r2SCAN run on Ag₂KGeTe₄ (space group I4̄2m) finished: average volume per atom = 32.0 Å3/atom
PBE run on MnRh3As (space group P4/nmm) finished: crystallographic density D_x = 9.78 g/cm3, decomposition energy (negative if stable) = 37 meV/atom, cohesion energy = 5.14 eV atom⁻¹, electronic density of states at the Fermi level N(E_F) = 0.61 per eV per atom
r2SCAN+U run on CrMnLiO₄ (space group Imma) finished: calculated energy band gap = 1.37 eV
r2SCAN run on Hg₆AuTb (space group Fm3̄m) finished: ΔE_f = -0.10 eV atom⁻¹